Calculations on the reaction PHC(CH3)3* → PH2* + CH2C(CH3)2(g) (β-hydride elimination; the group's β H atom goes to the P atom that bore the alkyl) at the two atoms of one dimer (Ge-PHC(CH3)3 and Ge-H) on otherwise H-saturated Ge(001)(2×1) (2.56 nm² cell) with r²SCAN+rVV10 (remark: its electronic state is in doubt) yield a transition-state interatomic distance of the H–P bond made in the reaction of 2.13 Å, a TS bond length of the C–H bond that is cleaved of 1.17 Å, a TS bond length of the shorter of the two P–C bonds that are cleaved of 3.10 Å, a TS bond length of the longer of the two P–C bonds that are cleaved of 3.16 Å and a lower limit of the transition-state imaginary frequency of 320 cm⁻¹.